Simulation summary

rev-vdW-DF2 predicts that the formation of Co(acac)* and O* from CoO(acac)* on the Co(0001) facet (acac: acetylacetonate) (remark: the saddle has no imaginary mode on a rigid slab) has a Co-O distance in the transition state (breaking bond) of 2.52 Å, a net Bader charge on the adsorbate in the transition state of -1.05 e and a zero-point correction to the forward barrier of -0.05 eV.
rev-vdW-DF2 predicts that the reaction Co(acac)* → Co* + acac* on Si-terminated CoSi2(111) (acac: acetylacetonate) (remark: the barrier may be too low, as DFT didn't follow the whole path) has a Co-O distance in the transition state (breaking bond) of 3.10 Å, a magnitude of the transition state's imaginary frequency (rigid slab) of 19 cm-1, a net Bader charge on the adsorbate in the transition state of -0.99 e and a zero-point correction to the forward barrier of -0.03 eV.